Computed values

Formula & Space group & System & Method & Result \\
\hline
trigonal InGaBP$_{3}$ & P3m1 & - & PET-OMAD-S (machine-learned potential) & bulk modulus 85 GPa \\
monoclinic Sr$_{2}$YInTe$_{5}$ & P2$_{1}$ & at the lattice parameters of Ba$_{2}$YInTe$_{5}$ & PBE & mean distance to the nearest neighbour 3.045 Å; mean distance from the Sr site to its 8 nearest neighbours 3.637 Å \\
hexagonal HgIn & P-6m2 & - & PBEsol+SOC & density of states within about 0.2 eV of the Fermi level 0.427 states/eV per atom \\
monoclinic Si$_{5}$GeN$_{8}$ & Pm & biaxial ε$_{∥}$ = -1.5%, (001) plane & PBE & hole mass (harmonic mean over directions) 1.194 m_e; energy relative to the unstrained cell 6.922 meV/atom; mean in-plane stress, positive in tension -6.739 GPa \\
cubic VFeCoGe & F-43m & -2.25% [111] uniaxial strain & LDA & density of states within about 0.2 eV of the Fermi level 0.532 states/eV per atom; mean Fermi velocity 1.921 10⁵ m/s; spin polarisation near the Fermi level 76.12 %; largest spin moment on one atom 1.022 μB \\
HfWO4 & P4/mmm & +1% biaxial strain in the (110) plane & PET-MAD-S 1.6 (machine-learned potential) & volume 10.5 Å³ per atom \\
rhombohedral Ba$_{4}$HfO$_{6}$ & R-3c & uniaxial [0001] strain of +1.5%, laterally clamped & PBEsol & mean distance to the nearest neighbour 2.353 Å; shortest distance from Hf to its first shell of neighbours 2.119 Å; longest distance from Hf to its first shell of neighbours 2.119 Å \\
monoclinic Ta$_{8}$CN$_{7}$ & Pm & uniaxial [100] strain of +3%, laterally clamped & PET-MAD-S 1.6 (machine-learned potential) & energy relative to the unstrained cell 22.26 meV/atom; uniaxial stress, positive in tension 10.76 GPa \\